Computed values

| compound | symmetry | theory | result |
|---|---|---|---|
| WMo2TiSe8 | P3m1 | r2SCAN+D3(BJ) | elastic constant C33 51.00 GPa; elastic constant C44 13.47 GPa; Poisson's ratio (Hill average) 0.237 |
| CdHg₃Se₄ | No. 160 | vdW-DF2 | bulk modulus 34 GPa |